DFT results

hydroxylated m-ZrO2(-111) at a bridging OH coverage of 4.5 nm⁻², surface Zr atom (bonded to 6 O and H; 1.8 Å below the adsorbate-free surface's top heavy atom) beside intact adsorbed SiH2(NHtBu)2, adsorbate coverage of 0.75 per nm²; PBEsol ΔSCF on r2SCAN+rVV10 geometries (remark: its lab check passed, but had no case like this; its calibration, in a metal, may not carry over; a bond of the surface opens; less sure for a transition metal in a compound); BE(Zr 3d5/2) relative to E_vac of the surface prior to adsorption (single-line experimental calibration): 185.83 eV